[DFT-r2SCAN] La2 Lu2 Ni3 O9 (#12): shear modulus = 71.7 GPa, Young's modulus = 186 GPa